Computed values

r²SCAN on HSE06 geometries run on aluminium nitride (AlN), complex of a Hf atom occupying an Al lattice site and the N vacancy, charge 0, spin 1, about Cs symmetry, nucleus: N with 4 Al at 1.87 to 1.91 Å, 3.57 Å from the atom with the most spin, mean of 2 alike finished: e²Qq/h (¹⁴N) = -0.16 MHz, spin-up minus spin-down electron count in the atom's Voronoi cell = 0.061 electrons
HSE06 hybrid DFT run on polar orthorhombic hafnium dioxide in Pca21, Sc atom occupying a Hf lattice site, charge +1, spin 1, about C1 symmetry, nucleus: O with 3 Hf at 2.02 to 2.22 Å, 2.57 Å from the atom with the most spin (remark: a lower, rearranged state exists; the electron may be partly the host's own) finished: atomic p spin population ρp (PAW sphere) = 0.077 electrons
RPBE run on Ti at the Σ5 (210)[001] symmetric tilt grain boundary in fcc Al, one solute atom per 0.89 nm² (remark: only its sign in r2SCAN was checked against measurements; may depend on the cell's size) finished: Rice-Wang strengthening energy per solute atom (positive = strengthening, negative = embrittling), solute in its most stable site on either fracture surface = 0.23 eV
r2SCAN meta-GGA run on N DB with three Ga back bonds near the Si3N4/(1-100) GaN interface, 0.8 Å into the GaN from interface 1, Fermi level at the VBM of GaN, against H2 molecules (remark: one site in one model; not checked against measurements) finished: defect formation energy with the hydrogen-passivated site as the starting structure, charge -1 = 3.44 eV
r2SCAN meta-GGA run on amorphous Ga-Zn oxide (Ga:Zn = 1:5), O atom (bonded to 1 Ga and 3 Zn; 3.62 Å from the defect) at an O vacancy (charge +2; the missing O was bonded to 2 Ga and 1 Zn; nearest metals Ga at 2.1 Å, Zn at 2.6 Å, Zn at 3.0 Å, Ga at 3.3 Å and Zn at 3.4 Å) (remark: not checked against measurements; a learned potential made the glass; without the cell's charged background, about 0.2 eV higher per unit of positive charge; with the core hole its sign may differ) finished: O 1s XPS binding energy shift (initial-state approximation) referenced to the mean of all O sites in the defect-free film = 0.49 eV, initial-state contribution to the O 1s binding energy shift, referenced to the same atom with no defect present = 0.24 eV
LDA on r²SCAN+rVV10 geometries run on Pbcn ZrO2 (100) slab in vacuum (6 cation layers), indexed on a 5.0 × 5.6 × 5.2 Å cell, with 1 HF taken up on each face per 29 Å² cell (remark: not checked against measurements; the Pbcn crystal isn't quite a minimum; sensitive to the arrangement of H) finished: absolute vacuum-level difference between the two surfaces = 0.00 eV
rev-vdW-DF2 run on bare anatase TiO2(101), ordered monolayer of the phosphonic acid C6H6F9O3P (R-PO(OH)2 → RPO3H* + H*, R = 1H,1H,2H,2H-perfluorohexyl, H* on a surface anion), 2.07 molecules per nm², 2 per cell (remark: this kind of calculation missed its lab check; such changes were mostly too negative) finished: work function change upon coating (vacuum level shift, no band bending) = -0.15 eV
HSE06 at r²SCAN's lattice run on 4H-carborundum in P63mc, complex of C on the Si site and a Ga atom occupying a Si lattice site, 4H polytype, charge -1, Cs symmetry, local vibrational mode: the 2nd highest of 4, mostly of atoms other than the defect's C, in a phonon gap (remark: its lab check passed, but had no case like this) finished: harmonic wavenumber = 701 cm⁻¹
rev-vdW-DF2//r²SCAN+rVV10 run on m-ZrO2(-111) fluorinated to 18.0 F per nm², reaction Zr(hfac)2* + 2 F* → Zr vacancy + ZrF2(hfac)2(g) at a top Zr atom (originally bonded to 6 F; already out on the surface, 6.4 Å from its lattice site), in a rebuilt form of the surface, 1.33 nm² cell (remark: not checked against measurements; crowded by its periodic images; the last uptake includes an O atom's return to its site; the surface has many rebuilt forms, and lower ones may exist; the surface is metastable, as it has a lower form) finished: etch product desorption energy = 2.60 eV
HSE06 hybrid DFT run on interstitial O near the interface of ZrO2/SiO2 on Si(001), 0.2 Å into the amorphous SiO2 from interface 3, the second interface of SiO2 with ZrO2, bonded to 1 O + 2 Zr at charge 0, bonded to 2 Zr at charge -2 (remark: one site in one model; one charge is only metastable; the defect moves or rebonds away from this site; not converged with the cell's size; its depth differs with its charge; this method missed its lab check; includes rebonding) finished: mass-weighted structural difference between the equilibrium geometries in charge states 0 and -1 = 6.9 amu^½ Å
HSE06 hybrid DFT run on zinc(II) oxide (ZnO), Sb atom occupying a Zn lattice site, net spin 0 μB at charge +3 and 1 μB at charge +2, in a metastable form at charge +2 (remark: one charge is never the lowest (negative U)) finished: triple donor level (3+/2+) above Ev = 1.81 eV, triple donor level (3+/2+) below Ec = 0.74 eV
HSE06 hybrid DFT run on a Ge dangling bond (backed by two Si and one Ge) near the interface of SiO2 on relaxed Si0.5Ge0.5(001), 0.5 Å into the Si0.5Ge0.5 from interface 2, total charge -1, reaction: Ge-H + H in a bond of the channel → bare Ge + H2 (remark: one path at one site in one model; the bonds that change differ from those named; may include a change elsewhere in the stack; this method missed its lab check) finished: energy of the initial state relative to the neutral dangling bond alone, H2 in the gas and an electron at the conduction edge of Si0.5Ge0.5 = 0.00 eV, energy of the transition state relative to the neutral dangling bond alone, H2 in the gas and an electron at the conduction edge of Si0.5Ge0.5 = 1.04 eV, energy of the final state relative to the neutral dangling bond alone, H2 in the gas and an electron at the conduction edge of Si0.5Ge0.5 = -0.43 eV
DFT-LDA run on vacancy-compensated Sr-doped ZrO2 in the antipolar Pbca structure, 6.25% Sr on cation sites, 3.12% V_O on O sites, clamped to the polar phase's (111) plane at +2% biaxial strain, in its own lowest orientation, one quasi-random Zr30Sr2O62 cell (remark: not checked against measurements) finished: shortest pseudocubic lattice parameter = 5.074 Å, intermediate pseudocubic lattice parameter = 5.109 Å, longest edge of the pseudocubic cell = 5.225 Å
PBEsol at r²SCAN's lattice run on beta-Ga2O3 in C2/m, Na on Ga's site, charge -2, at a 6-fold site of Ga, Cs symmetry, atom: the defect's Na, with 6 O as neighbours finished: highest single-atom vibrational wavenumber in a 80-site cell with one k-point and all other atoms frozen = 342 cm⁻¹
rev-vdW-DF2 run on O-transfer step from adsorbed COOH to the Ir(100) surface, COOH* → COH* + O* (remark: not checked against measurements) finished: ΔE_rxn (species adsorbed separately) = 0.21 eV
r2SCAN meta-GGA run on amorphous multicomponent oxide with In, Ga and Zn cations in a mole ratio of 1:2:1, O atom (bonded to 2 Ga and 1 Zn; 3.19 Å from the defect) at an O vacancy (charge +2; the missing O was bonded to 1 In, 1 Ga and 1 Zn; nearest metals Zn at 2.5 Å, In at 2.8 Å, Ga at 2.9 Å, Ga at 3.2 Å and Zn at 3.3 Å) (remark: not checked against measurements; a learned potential made the glass; without the cell's charged background, about 0.2 eV higher per unit of positive charge; with the core hole its sign may differ) finished: O 1s XPS binding energy shift (initial-state approximation) referenced to the mean of all O sites in the defect-free film = 0.06 eV, initial-state contribution to the O 1s binding energy shift, referenced to the same atom with no defect present = 0.17 eV
r²SCAN+rVV10 run on hydroxylated α-cristobalite SiO2(101) with 4.9 single silanols per nm², reaction Co(CO)3(NO) → Co(CO)2(NO)* + CO (neutral ligand's displacement), 1.63 nm² cell finished: Bader atomic charge Q(O) of the reacting atom in the transition-state structure = -1.46 e, Bader atomic charge Q(Co) of the reacting atom in the transition-state structure = 0.84 e, Bader atomic charge Q(C) of the reacting atom in the transition-state structure = 1.16 e
RPBE//rev-vdW-DF2 run on Rh(CH2CHCH2)(CO)2* → Rh(CH2CHCH)(CO)2* + H* on the Si-terminated MnP-type RhSi(011) surface (b < a < c setting) with 12.6 Si nm⁻² preadsorbed, 1.58 nm² cell (remark: the surface itself rearranges; the search may have missed a lower arrangement of the layer; it binds differently on the clean surface) finished: transition-state energy relative to that on the clean surface, both referenced to the gas phase = 0.60 eV
LAK on r²SCAN geometries run on amorphous In-Zn-O with In:Zn = 5:1, O atom (of those within 4 Å) whose 1s level changes most at an O vacancy (charge 0) (remark: such values missed their lab check; a learned potential made the glass; most sites may ionize in a larger cell; some sites aren't minima in HSE06; some sites include a lasting rearrangement of the glass) finished: ¹⁷O C_Q magnitude (mean of 21 sites) = 2.79 MHz, minimum magnitude of the ¹⁷O quadrupolar coupling constant C_Q over 21 sites = 0.73 MHz, 21-site maximum of the magnitude of C_Q = eQV_zz/h for O-17 = 4.93 MHz, 1σ variation over 21 sites in the unsigned ¹⁷O NMR quadrupolar coupling C_Q = 1.37 MHz, site-averaged magnitude of C_Q for ¹⁷O coordinated to 2 In and 2 Zn (3 sites) = 2.76 MHz, size of the quadrupole coupling C_Q of ¹⁷O, mean over the 4 sites where it's bonded to 3 In = 4.14 MHz
harmonic transition-state theory on optB88-vdW//rev-vdW-DF2 run on N2H4* → 2 NH2* step on Mo(110) bearing an adlayer of 1.7 C6H6/nm², 1.75 nm² cell (remark: the same calculation in rev-vdW-DF2 missed its lab check on clean surfaces' barriers) finished: lg(k_fwd/s⁻¹) at 200 °C = 12.2, lg(k_fwd/s⁻¹) at 300 °C = 12.4, lg(k_fwd/s⁻¹) at 400 °C = 12.6, log10(k_rev/s⁻¹) at 300 °C, per site at unit coverages = -13.5
r²SCAN ΔSCF on HSE06 geometries run on amorphous Al2O3 on amorphous InGaZnO4, Zn atom (bonded to 1 H at 1.79 Å and 3 O at 1.90 to 2.04 Å; bonded to the added H; 1.7 Å into the amorphous InGaZnO4 from the interface) at an O vacancy with added 2 H (charge +2; 1.7 Å into the amorphous InGaZnO4 from the interface) in a stack (remark: atoms' shifts narrowly missed their lab check; one small model of the interface) finished: Zn 2p binding energy shift relative to the average inside the defect-free amorphous InGaZnO4 = 1.17 eV
HSE06 hybrid DFT run on α-Al2O3 in R-3c, Zn on Al's site next to a vacancy of O, charge +2, spin 1/2, about C1 symmetry, nucleus: O with 4 Al at 1.86 to 1.98 Å, 5.9 Å from the atom with the most spin finished: ¹⁷O HFC principal value Aii (lowest in magnitude) = 0.52 MHz, ¹⁷O A-tensor eigenvalue of intermediate magnitude = 0.58 MHz, ¹⁷O A-tensor eigenvalue of largest magnitude = -13.7 MHz, core-polarisation term of the isotropic ¹⁷O HFCC = 3.87 MHz
RPBE//rev-vdW-DF2 run on reaction Ru(dmbd)(CO)3* → Ru(CH3C(CH2)C(CH2)CH2)(CO)3* + H* on Al-terminated RuAl(100) precovered with 6.2 CH3 per nm², 1.61 nm² cell, dmbd: 2,3-dimethylbutadiene (remark: the barrier may be too high, as the path starts above the reactants' lowest state; the reactant is unbound in this method, so this means little) finished: energy barrier for the surface reaction from the adsorbed initial state = 4.31 eV
r2SCAN meta-GGA run on amorphous In-Ga-O with In:Ga = 1:5, Ga atom (bonded to 4 O; 1.70 Å from the defect) at an O vacancy (charge +2; the missing O was bonded to 3 Ga; nearest metals Ga at 1.7 Å, Ga at 2.1 Å, Ga at 2.2 Å, Ga at 2.5 Å and Ga at 3.3 Å) (remark: not checked against measurements; a learned potential made the glass; without the cell's charged background, about 0.2 eV higher per unit of positive charge; with the core hole its sign may differ) finished: Ga 1s XPS binding energy shift (initial-state approximation) referenced to the mean of all Ga sites in the defect-free film = -0.19 eV, initial-state contribution to the Ga 1s binding energy shift, referenced to the same atom with no defect present = -0.30 eV
transition-state theory on r²SCAN+rVV10 run on Au adatom on bare ZrN(100) (remark: this method missed its lab check on barriers; the program warned about an electronic state; only a scale, as the barrier is under 3 kT) finished: Γ_hop per path in the easiest direction at 25 °C = 6.9e+10 s⁻¹, Γ_hop per path in the easiest direction at 100 °C = 1.3e+11 s⁻¹, Γ_hop per path in the easiest direction at 250 °C = 2.5e+11 s⁻¹, Γ_hop per path in the easiest direction at 400 °C = 3.6e+11 s⁻¹
r²SCAN+rVV10 run on F-terminated Si(111) (one F per top-layer Si atom), Cl atom (in Cl3Zr; bonded to Zr; one of 3 alike) of reacted ZrCl4 (split into Cl3FZr (with F from the slab, on F) and Cl (on Si)), coverage 0.87 per nm² (remark: an idealized termination; other products may be lower) finished: r(Cl-Zr) = 2.33 Å, height h above the top non-H atom of the adsorbate-free slab = 2.5 Å
PBEsol ΔSCF on r²SCAN+rVV10 geometries run on bare θ-TaN(0001), ending in Ta, C atom (in CH3O; bonded to 3 H and O) of reacted MeOH (split into CH3O (on Ta) and H (on Ta)), coverage 1.12 per nm² (remark: its lab check passed, but had no case like this; the surface is metastable, as it has a lower form; other products may be lower) finished: C 1s BE (vs. EF, one-point calibration to experiment) = 286.37 eV
HSE06 hybrid DFT run on a C vacancy near the interface of nitrided SiO2 on the polar faces of 4H-SiC, 0.8 Å into the 4H-SiC from interface 2, the C face, (000-1), of 4H-SiC against nitrided SiO2, at a site bonded to 1 O + 3 Si (remark: one site in one model; the defect moves or rebonds away from this site; this method missed its lab check) finished: (+2/0) charge transition level above the VBM of 4H-SiC = 0.86 eV, thermodynamic charge-transition level ε(+2/0) below the conduction-band minimum of 4H-SiC = 2.28 eV, trap energy ET − EV for the +2/0 transition, with respect to the a-SiO2 valence band = 3.13 eV, trap level (+2/0) below EC of a-SiO2 = 4.34 eV
r²SCAN on r²SCAN+rVV10 geometries run on bare Si0.5Ge0.5(100) in the p(2×2) buckled-dimer reconstruction, O atom (bonded to 2 Si of the surface) of adsorbed atomic O, coverage 0.82 per nm² (remark: one random arrangement of the alloy; a bond of the surface opens) finished: ground-state partial charge on O from Bader analysis = -1.64 e, Bader charge of O with the core hole (hole charge included) = -0.99 e, Bader electrons gained by the adsorbate upon core-hole creation (overestimates the charge transfer) = 0.35
HSE06 hybrid DFT run on boron nitride (BN) in F-43m, Ti atom occupying a B lattice site, charge 0, spin 1/2, about D2d symmetry, nucleus: B with 4 N at 1.55 to 1.57 Å, 4.44 Å from the atom with the most spin, mean of 8 alike (remark: in a test radical the isotropic part was over 25% off the all-electron value) finished: isotropic hyperfine parameter a for ¹¹B = 0.33 MHz, ¹¹B anisotropic hyperfine constant b (A∥ = a + 2b) = 0.28 MHz
LAK on r²SCAN geometries run on indium-doped Si3Ge (P-4m2) containing 1.9×10²⁰ cm⁻³ of substitutional In_Si (0.521% of that sublattice), ordered alloy, periodic array of neutral dopants, site beside 2 Si and 2 Ge, at the undoped r2SCAN lattice, site symmetry mm2, no spin-orbit coupling (remark: not checked against measurements; another form is close in energy, and other methods may prefer it) finished: number of valence-band holes per acceptor = 1
HSE06 hybrid DFT run on germanium (Ge), complex of a vacancy and a vacancy, in its lowest form at each charge (remark: the spin is unsure) finished: defect relaxation volume in charge state -3 at EF = E_VBM = -27.6 Å3, charge-state -3 relaxation volume, Fermi level pinned to the conduction band edge = -51.9 Å3, lower bound over defect orientations of the formation energy change per unit tensile biaxial strain in the (001) plane, charge -3, Fermi level at VBM = 143 meV/%, largest (most positive) strain derivative of the formation energy among defect orientations, (001) biaxial tension, charge state -3, Fermi level at the valence band maximum = 201 meV/%, rate of change of the formation energy with uniaxial-stress tensile strain along [110], q = -3, Fermi energy at the valence band edge, lowest value over orientations = 52 meV/%, strain coefficient of the formation energy (tension positive) for uniaxial loading along [110] with free lateral relaxation, most positive over orientations, charge -3, Fermi level at EV = 145 meV/%